DFT results

Q: What does r2SCAN+rVV10 give for the etch step *NbBr3 + *Br → NbBr4(g) (the Nb is an adatom, and takes Br from the terrace) on Nb(110) + 0.8 Br nm⁻² (terrace) (1.23 nm² surface cell) (remark: not checked against measurements; the open-shell product is less sure)?
A: The reaction energy to the separated products is 6.93 eV, the energy of the desorbed gaseous product relative to its adsorbed state is 6.65 eV and the E_des of the product from its lowest-energy adsorbed state found is 6.73 eV.

Q: What does rev-vdW-DF2 give for CH2OH* dissociation into CH2* and OH* on Mo(321) (remark: not checked against measurements)?
A: The reaction energy E_rxn, non-interacting separate adsorbates is -1.78 eV.

Task: estimate the r2SCAN+rVV10 result for the reaction imidazole → C3H3N2* + H* (by C-H scission) on W (110), bare (1.13 nm² supercell) (remark: not checked against measurements).
Answer: energy change from isolated reactants to adsorbed products, surface annealed -3.29 eV

Task: estimate the ωB97M-V//r2SCAN+rVV10 result for the reaction SiH3Me → SiCH5* + H* (SiH3Me = methylsilane) on a-SiO2 in the dried state (surface concentration of free OH: 1.4/nm²) with Si sites that are strained and exposed (1.45 nm² supercell) (remark: not checked against measurements; one patch of a glass that a learned potential made; the slab has a lower form).
Answer: reaction energy before product desorption, relative to the separated reactants -1.59 eV

Task: estimate the RPBE//rev-vdW-DF2 result for the reaction Ir(cyclo[CCH2CH2CHCHCH2CH2CH])* → Ir* + cyclo[CCH2CH2CHCHCH2CH2CH]* on Ir(111) precovered with 3.9 O per nm² (surface cell area 1.03 nm²) (remark: this method puts whole depositions too far uphill).
Answer: reaction energy E_rxn, non-interacting separate adsorbates 0.96 eV

Q: What does r2SCAN+rVV10//rev-vdW-DF2 give for the reaction TaHF4* → TaF4* + H* on Al-terminated Al3Ta(110) (remark: this method puts whole depositions too far uphill)?
A: The reaction energy E_rxn, non-interacting separate adsorbates is 0.38 eV.

Q: What does optB88-vdW//r2SCAN+rVV10 give for the reaction Mo(CO)6 → Mo(CO)5* + CO at a full inhibitor layer of HCOOH (bound by HCOOH + NH2* → CHO2* + NH3; 4.3 per nm²) on a-Si3N4 with an areal density of 4.3 per nm² for NH2 and 4.3 per nm² for NH (1.16 nm² supercell) (remark: not checked against measurements; its edge-sharing tetrahedra may be unusually reactive; one patch of a glass that a learned potential made; the separated products may be too high; the slab has a lower form)?
A: The ΔEr for non-interacting reactants going to non-interacting products is 0.58 eV.

Task: estimate the r2SCAN+rVV10 result for the reaction N-H* + MoF6 → N-MoF5* + HF on amorphous Si2N2O surface terminated with 1.7 NH2, 3.4 OH and 3.4 NH groups per nm² (1.18 nm² supercell) (remark: not checked against measurements; its edge-sharing tetrahedra may be unusually reactive; one patch of a glass that a learned potential made; other bonds change too; the adsorbed by-product has given its proton to another atom; the slab has a lower form).
Answer: reaction energy before product desorption, relative to the separated reactants -1.00 eV and energy cost of desorbing the volatile by-product 1.04 eV

Q: What does optB88-vdW//rev-vdW-DF2 give for the reaction HN(CH3)2* → N(CH3)2* + H* on Mo/N-terminated β-Mo2N(001) (remark: not checked against measurements)?
A: The reaction energy E_rxn, non-interacting separate adsorbates is 0.00 eV.

Task: estimate the ωB97M-V//r2SCAN+rVV10 result for the etch step (*Ge)2(*GeH)SiH + H2O2(g) → (*Ge)2SiH(OH) + *GeH(OH) (H2O2 breaking the Si-Ge dimer bond; Ge in place of three of the site's Si neighbours) on (2×1) Si(100) with H on every dimer atom, one each (1.18 nm² surface cell) (remark: not checked against measurements).
Answer: E(product) − E(separated reactants) -4.66 eV

Q: What does rev-vdW-DF2 give for SiCl3(ads) → SiCl2(ads) + Cl(ads) on C54-TiSi2(131) (Si/Ti termination, a < b < c) (remark: not checked against measurements)?
A: The reaction energy E_rxn, non-interacting separate adsorbates is -1.16 eV.

Task: estimate the r2SCAN+rVV10//rev-vdW-DF2 result for the reaction AlH2(Cp)* → AlH2* + (Cp)* on Al/Rh-terminated RhAl(110) (remark: this method puts whole depositions too far uphill).
Answer: reaction energy E_rxn, non-interacting separate adsorbates 0.22 eV

Task: estimate the r2SCAN+rVV10 result for the reaction [C6H6N]* + HfCl4 → Cl* + [C6H6N]HfCl3 at a full inhibitor layer of aniline (bound by aniline + OH* → C6H6N* + H2O; 2.7 per nm²), less one molecule per cell, on amorphous MoO3 with 4.1 OH/nm² (model of the native oxide on Mo) (1.46 nm² supercell) (remark: not checked against measurements; a structure isn't fully relaxed; one patch of a glass that a learned potential made).
Answer: ΔEr for non-interacting reactants going to non-interacting products 1.03 eV

Task: estimate the RPBE//rev-vdW-DF2 result for the reaction Ti(CH3CH(CH3)O)3(NH)* → Ti(CH3CH(CH3)O)3* + NH* on N/Ti-terminated TiN(100) (remark: this method puts whole depositions too far uphill).
Answer: reaction energy E_rxn, non-interacting separate adsorbates 1.00 eV

Task: estimate the rev-vdW-DF2//r2SCAN+rVV10 result for the reaction C (adatom) + Si (top layer) → C (top layer) + Si (adatom) (an adatom's exchange into the top layer) on 2×1-reconstructed clean Si(001) surface at +3.0% biaxial in-plane strain (2.51 nm² surface cell) (remark: not checked against measurements; a bare dimer is flat rather than buckled in some state; on this stretched face a flat dimer may be lower).
Answer: reaction energy -0.23 eV and ΔEr to the product at the lowest-energy site found -0.28 eV

Q: What does rev-vdW-DF2 give for Ta(NH)F5* → Ta(HF)NF4* on the N-terminated ε-TaN(10-11) surface (remark: this method puts whole depositions too far uphill)?
A: The reaction energy E_rxn, non-interacting separate adsorbates is 1.81 eV.

Q: What does RPBE//rev-vdW-DF2 give for the reaction C2H5* → CH3* + CH2* on Si-terminated IrSi(011) (axes b < a < c) (remark: not checked against measurements)?
A: The reaction energy E_rxn, non-interacting separate adsorbates is 0.24 eV.

Task: estimate the RPBE//rev-vdW-DF2 result for C2H5(ads) → C2H4(ads) + H(ads) on Si-terminated NiSi2(111) (remark: not checked against measurements).
Answer: reaction energy E_rxn, non-interacting separate adsorbates 0.65 eV

Q: What does rev-vdW-DF2 give for the reaction dmbd* → CH3C(CH)C(CH2)CH3* + H* on Ru(0001) (dmbd: 2,3-dimethylbutadiene) (remark: not checked against measurements)?
A: The reaction energy E_rxn, non-interacting separate adsorbates is -0.42 eV.

Task: estimate the rev-vdW-DF2 result for the decomposition of the HCl adsorbate to Cl and H adatoms on mixed Co/Si-terminated CoSi(100) (remark: not checked against measurements).
Answer: reaction energy E_rxn, non-interacting separate adsorbates -0.93 eV

Task: estimate the RPBE//rev-vdW-DF2 result for H elimination from adsorbed cyclo[CH2CH2CH2CH2CH2] to adsorbed cyclo[CH2CH2CH2CH2CH] plus adsorbed H on the Si-terminated CoSi2(111) surface (remark: not checked against measurements).
Answer: reaction energy E_rxn, non-interacting separate adsorbates 0.17 eV

Q: What does rev-vdW-DF2 give for decomposition of adsorbed SiF2CH3 to adsorbed CH3 and adsorbed SiF2 on Ni/Si-terminated NiSi(111) (remark: not checked against measurements)?
A: The reaction energy E_rxn, non-interacting separate adsorbates is -0.38 eV.

Q: What does r2SCAN+rVV10//rev-vdW-DF2 give for the reaction N2* → 2 N* on Si-terminated PtSi(011) (axes b < a < c) (remark: not checked against measurements; the surface itself rearranges)?
A: The reaction energy E_rxn, non-interacting separate adsorbates is 1.25 eV.

Task: estimate the rev-vdW-DF2 result for cyclo[CH(O)CH2CHCHCHCH2CH2CH]* → cyclo[CH(O)CH2CHCHCHCHCH2CH]* + H* on Cu(111) (remark: not checked against measurements).
Answer: reaction energy E_rxn, non-interacting separate adsorbates 0.13 eV